{"formula": "VMnLiO5", "sg": "P-6, #174", "xc": "r2SCAN+U", "density [g/cm³]": 3.17}
{"formula": "AuLaO", "sg": "Pnma, #62", "xc": "r2SCAN+rVV10", "density [g/cm³]": 10.21, "cohesive energy [eV/atom]": 5.86}
{"formula": "K4Cu4S5", "sg": "Cmmm", "xc": "r2SCAN meta-GGA", "density [g/cm³]": 3.18, "energy above competing phases [meV/atom]": 55, "cohesive energy [eV/atom]": 3.40, "states at Fermi level [per eV per atom]": 0.57}
{"formula": "lead bismuth oxyiodide (PbBiO2I)", "sg": "Cmcm, #63", "xc": "r2SCAN+rVV10", "density [g/cm³]": 8.59, "energy above competing phases [meV/atom]": -64, "cohesive energy [eV/atom]": 3.83}